First-principles data

| formula | symmetry | case | functional | computed band gap [eV] |
|---|---|---|---|---|
| trigonal AuCu$_{3}$Sn$_{4}$ | P$\bar{3}$m1, No. 164 | +0.5% uniaxial strain along [11-20] | DFT (PBEsol) | 0.00 |
| Li2Ba2PBi | P-6m2 | - | HSE06 hybrid DFT | 1.17 |